DFT results

PET-MAD-S 1.6 (machine-learned potential) run on ordered NbAs0.25P0.75 (Cc), Cc order with 50% unlike pairs finished: GH = 96.14 GPa, VRH Young's modulus = 241.9 GPa, Γ-point frequency of the computational cell's topmost phonon branch = 377.9 cm⁻¹, energy difference ΔE with respect to the C2 ordered configuration = -0.690 meV per atom
PET-MAD-S 1.6 (machine-learned potential) run on Ti2TaNbRu4 (Pmmm) finished: cell volume per atom = 15 Å3/atom
PBE+U run on CaEu2Ga3Si3 (P63/mmc) finished: largest local magnetic moment (spin contribution) = 6.720 Bohr magnetons
GLLB-SC run on Bi2O2Se (I4/mmm), -1.6% biaxial strain in the (001) plane finished: calculated band gap Eg = 1.9 eV